Computed values

[PET-OMat-S (machine-learned potential)] Co₇Cu₃ [No. 38], +2% [010] uniaxial strain, lateral dimensions fixed: energy relative to the unstrained cell = 3.825 meV/atom, uniaxial stress, positive in tension = 5.328 GPa
[SevenNet-l3i5 (machine-learned potential)] defect chalcopyrite CdGa2Se4 [I-4], -1.5% biaxial strain in the (001) plane: energy relative to the unstrained cell = 1.391 meV/atom, mean in-plane stress, positive in tension = -0.555 GPa
[DFT (r2SCAN)] Ga₃PAs₂ [No. 44], [001] axis strained uniaxially by -2.25%: energy relative to the unstrained cell = 3.184 meV/atom, uniaxial stress, positive in tension = -2.028 GPa
[PET-OMat-S (machine-learned potential)] KAs4O6I [P6/mmm], +1.5% biaxial strain in the (0001) plane, other dimensions held: energy relative to the unstrained cell = 4.496 meV/atom, mean in-plane stress, positive in tension = 2.319 GPa
[Stillinger-Weber (force field)] HgZnS2 [Cm], -3% uniaxial strain along [010]: energy relative to the unstrained cell = 4.730 meV/atom, uniaxial stress, positive in tension = -1.959 GPa
[DFT-PBEsol] InGa₂As₃ [No. 119], (001) in-plane biaxial strain of +0.8%: energy relative to the unstrained cell = 0.854 meV/atom, mean in-plane stress, positive in tension = 0.750 GPa
[PET-MAD-S 1.6 (machine-learned potential)] Ba₂PbSn₃O₉ [No. 123], shear strain of +2.4% between the [100] and [001] directions: energy relative to the unstrained cell = 2.354 meV/atom, shear stress = 2.243 GPa
[DFT (LDA)] ordered In₀.₂₅Ga₀.₅Al₀.₂₅Sb [No. 25], (001) in-plane biaxial strain of -2.4%: energy relative to the unstrained cell = 9.094 meV/atom, mean in-plane stress, positive in tension = -2.108 GPa
[DFT (r2SCAN)] Cs₂SnBr₃I₃ [No. 160], under biaxial strain of +2% in the (112̄0) plane, other dimensions fixed: energy relative to the unstrained cell = 2.062 meV/atom, mean in-plane stress, positive in tension = 0.411 GPa
[EAM (force field)] Ni₂Cu₅ [No. 12], (001) in-plane biaxial strain of -2%: energy relative to the unstrained cell = 6.214 meV/atom, mean in-plane stress, positive in tension = -4.432 GPa
[DFT (r2SCAN)] ordered Ge₀.₇₅Si₀.₂₅ [No. 187], [0001] axis strained uniaxially by -1.5%: energy relative to the unstrained cell = 3.024 meV/atom, uniaxial stress, positive in tension = -2.804 GPa
[DFT-PBE] TaV₂ Laves phase [No. 227], [001] axis strained uniaxially by -0.75%: energy relative to the unstrained cell = 0.297 meV/atom, uniaxial stress, positive in tension = -0.914 GPa
[MACE-MPA-0 (machine-learned potential)] InCu₇O₄ [No. 10], under biaxial strain of +3% in the (100) plane, other dimensions fixed: energy relative to the unstrained cell = 10.35 meV/atom, mean in-plane stress, positive in tension = 3.575 GPa
[PET-OMAD-S+D3(BJ) (machine-learned potential)] Li2GaAlO4 [C2/m], -1.5% biaxial strain in the (010) plane: energy relative to the unstrained cell = 3.845 meV/atom, mean in-plane stress, positive in tension = -5.150 GPa
[DFT-PBEsol] Zn2GaAl3O8 [Cm], +2.4% biaxial strain in the (100) plane: energy relative to the unstrained cell = 12.89 meV/atom, mean in-plane stress, positive in tension = 8.460 GPa
[SevenNet-0 (machine-learned potential)] V₃Co [No. 223], (001) in-plane biaxial strain of +0.8%: energy relative to the unstrained cell = 0.826 meV/atom, mean in-plane stress, positive in tension = 1.292 GPa